{"formula": "MgO", "sg": "Fm3̄m", "case": "N-N pair (N_O–N_O), charge +1, spin 1/2, about D2h symmetry, nucleus: Mg with 5 O at 2.07 to 2.12 Å and 1 N at 2.25 Å, 2.25 Å from the atom with the most spin, mean of 4 alike", "xc": "DD-PBE0 on HSE06 geometries", "remark": "this charge is never the stable one", "C_Q(²⁵Mg) [MHz]": 3.65, "spin density integrated over the atom's Voronoi cell [electrons]": 0.027}
{"formula": "baddeleyite (ZrO₂)", "case": "Mg-N pair (Mg_Zr–N_O), charge +2, spin 1/2, on the O site with 3 Zr at a mean 2.09 Å, about C1 symmetry, nucleus: Mg with 4 O at 1.94 to 2.03 Å and 1 N at 2.03 Å, part of the defect, 2.03 Å from the atom with the most spin", "xc": "HSE", "C_Q(²⁵Mg) [MHz]": 13.0, "asymmetry parameter η": 0.61, "spin density integrated over the atom's Voronoi cell [electrons]": 0.022, "s-orbital spin population in the atom's PAW sphere [electrons]": 0.005, "local p-channel spin population (PAW-sphere projection) [electrons]": 0.006, "d contribution to the site's PAW-sphere spin magnetisation [electrons]": 0.003}